DFT results

Q: What does DFT (PBEsol) give for the band of the Hf-Cl stretch of Cl bonded to Hf (mixed with the antisymmetric Hf-O stretch of OH bonded to two Hf; 2 modes per cell) at the reacting site before the step O-HfCl3* + H2O → O-HfCl2(OH)* + HCl (earlier: HfCl4 binds at O-H and loses Cl as HCl) on amorphous HfO2 with 6.7 OH per nm² (1.2 nm² cell) (remark: one small patch, and a learned potential made the glass)?
A: The mean length of the stretching bonds is 2.345 Å.

Task: estimate the HSE06 at r²SCAN's lattice result for S_O in ordered Hf₀.₅Zr₀.₅O₂ in Pc, No. 7 (polar orthorhombic phase, Hf and Zr in alternate (001) planes, charge +2, at a 3-fold site of O, C1 symmetry, atom: the defect's S, with 1 O, 2 Hf and 2 Zr as neighbours).
Answer: single-atom (Einstein) wavenumber (stiffest axis, with all other atoms held) 524 cm-1

Q: What does HSE06 hybrid DFT give for the (B_C–P_Si) defect complex in 4H-SiC (4H polytype, charge +1, spin 1/2, on the quasi-cubic site of C and the quasi-cubic site of Si, about C1 symmetry, nucleus: Si with 3 C at 1.88 to 1.90 Å and 1 B at 1.95 Å, 1.95 Å from the atom with the most spin)?
A: The net spin on the atom (in its Voronoi cell) is 0.001 electrons, the net s spin on the atom (in its PAW sphere) is -0.002 electrons, the net p spin on the atom (in its PAW sphere) is -0.005 electrons and the net d spin on the atom (in its PAW sphere) is 0.006 electrons.

Task: estimate the DD-r²SCAN result for the (Mg_Ga–Zn_Ga) defect complex in monoclinic Ga₂O₃ (energetically preferred configuration in each charge state) (remark: the supercell may bias an open shell's anisotropy; not checked against measurements).
Answer: slope of the formation energy with tensile biaxial strain in the (001) plane (charge -1, Fermi level at the valence band top) -141 meV/% and slope of the formation energy with tensile strain under uniaxial stress along [100] (charge -1, Fermi level at the valence band top) -48 meV/%

Q: What does r²SCAN with HSE06 band edges give for Li_Ti in cubic SrTiO₃ (at the chemical-potential limit giving the lowest formation energy, Δμ(Li) = -2.54 eV, Δμ(Ti) = -8.87 eV (elemental references)) (remark: not checked against measurements)?
A: The formation energy with Fermi level at valence band top (charge +1) is 2.84 eV, the formation energy with Fermi level at valence band top (charge 0) is 3.42 eV, the formation energy with Fermi level at valence band top (charge -3) is 5.66 eV and the formation energy with Fermi level in mid gap is 0.66 eV.

Q: What does RPBE//rev-vdW-DF2 give for Si₃H₈ adsorbed at 1.3 iPr-amd nm⁻² precoverage on the Si-terminated CoSi₂(111) surface (1.49 nm² cell, iPr-amd: N,N'-diisopropylacetamidinate) (remark: the same calculation in rev-vdW-DF2 missed its lab check on clean surfaces; the clean surface's cell may differ in width)?
A: The change in adsorption energy from the clean surface (positive if weaker) is -0.06 eV.

Task: estimate the harmonic transition-state theory on r²SCAN+rVV10//rev-vdW-DF2 result for the reaction Sc(MeCp)3* → Sc(MeCp)2* + (MeCp)* on Al/Sc-terminated Al3Sc(111) precovered with 2.5 CH3CH(CH2)CH3 per nm² (A = 2.03 nm²) (remark: the same calculation in rev-vdW-DF2 missed its lab check on clean surfaces' barriers; the barrier may be too high, as the path starts above the reactants' lowest state; any barrier to entering the layer is left out; only an estimate, as no saddle converged; may be too fast, as any rise to the separated fragments isn't counted).
Answer: log10 of the reaction probability per collision from the gas (300 °C, if the layer doesn't block it) -5.3

Task: estimate the ωB97M-V//ωB97X-D3(BJ) result for the gas-phase dissociative electron attachment e⁻ + SbMe2(tBu) → SbMe(tBu)⁻ + CH3 (remark: not checked against measurements).
Answer: thermochemical threshold energy at 0 K 1.52 eV

Q: What does r2SCAN meta-GGA give for C migration by the vacancy mechanism in cubic Y2O3 in Ia-3 (path: the lowest for long-range travel, on O's site, paired with a vacancy of O, charge -2) (remark: a rival form or path lies close; a doubtful electronic state; not checked against measurements)?
A: The lowest principal value of the saddle's elastic dipole less the ground state's orientation average (positive if it expands the crystal) is -1.2 eV, the middle principal value of the saddle's elastic dipole less the ground state's orientation average (positive if it expands the crystal) is 3.1 eV and the highest principal value of the saddle's elastic dipole less the ground state's orientation average (positive if it expands the crystal) is 13.1 eV.

Task: estimate the RPBE//rev-vdW-DF2 result for the dissociation of adsorbed (CH₃)₂NNH₂ to adsorbed N(CH₃)₂ and NH₂ on the Ru(0001) surface with NH preadsorbed at a coverage of 9.8 nm⁻² (A = 1.02 nm²) (remark: the layer rearranges into a higher form than its reference, and a lower one may exist; any barrier to entering the layer is left out).
Answer: energy of the transition state relative to the gas-phase reactant 1.78 eV

Q: What does r²SCAN with HSE06 band edges give for Niᵢ in luzonite Ga₀.₇₅Al₀.₂₅As (ordered alloy) (remark: a lower state may be missing)?
A: The highest stable charge is 1 e and the lowest stable charge is 0.00 e.

Q: What does r²SCAN with a full core hole give for a hydroxyl's O at interstitial H (charge +1) in amorphous indium gallium zinc oxide with an atomic ratio of In:Ga:Zn = 10:1:1 (remark: such values missed their lab check; a learned potential made the glass; some sites aren't minima in HSE06; some sites include a lasting rearrangement of the glass)?
A: The onset of the O K-edge absorption (where the cross-section reaches 0.25 Mb, with 1 eV broadening, calibrated to ZnO's measured peak, mean over 28 sites) is 533.27 eV, the onset of the O K-edge absorption (where the cross-section reaches 0.25 Mb, with 1 eV broadening, calibrated to ZnO's measured peak, lowest of 28 sites) is 532.49 eV, the onset of the O K-edge absorption (where the cross-section reaches 0.25 Mb, with 1 eV broadening, calibrated to ZnO's measured peak, highest of 28 sites) is 533.74 eV, the scatter (1σ) of the onset of the O K-edge absorption (over 28 sites) is 0.32 eV, the onset of the O K-edge absorption (where the cross-section reaches 0.25 Mb, with 1 eV broadening, calibrated to ZnO's measured peak, mean over the 6 sites where it's bonded to 2 In) is 533.11 eV and the onset of the O K-edge absorption (where the cross-section reaches 0.25 Mb, with 1 eV broadening, calibrated to ZnO's measured peak, mean over the 7 sites where it's bonded to 2 In and 1 Zn) is 533.41 eV.

Q: What does r2SCAN meta-GGA give for interstitial Ar in cubic La2O3 in Ia-3 (remark: the guest may have taken a host atom's site)?
A: The distance from the Ar atom to its nearest neighbour, O (charge +2) is 2.74 Å.

Q: What does ωB97X-D3(BJ) give for gaseous SiCl3(hfac)⁻ (doublet, anion of: trichloro(hexafluoroacetylacetonato)silane)?
A: The smallest Cl-Si-O angle is 86 degrees, the largest Cl-Si-O angle is 177 degrees and the O-Si-O angle is 93 degrees.

Task: estimate the harmonic transition-state theory on RPBE//rev-vdW-DF2 result for the reaction Ni(tmeda)Cl2* → Ni(tmeda)Cl* + Cl* on Al/Ni-terminated NiAl(110) precovered with 7.3 CH3 per nm² (1.64 nm² cell, tmeda: tetramethylethylenediamine) (remark: any barrier to entering the layer is left out; only an estimate, as no saddle converged; may be too fast, as any rise to the separated fragments isn't counted; may be bound too weakly, as this method favours another spin).
Answer: log10 of the reaction probability per collision from the gas (300 °C, if the layer doesn't block it) -14.8

Task: estimate the RPBE on rescaled rev-vdW-DF2 geometries result for Br substituting for one Mo atom at a depth of 1.2 Å in Si-terminated hexagonal MoSi₂(101̄1) (structural relaxation displaces bromine from the site) (remark: the same calculation in rev-vdW-DF2 missed its lab check on pure metals; metastable, as the impurity lies lower away from the site; reference state: a host atom moved far off its site).
Answer: segregation energy (from the like site 4.6 Å deep, negative if this site is favored) -4.95 eV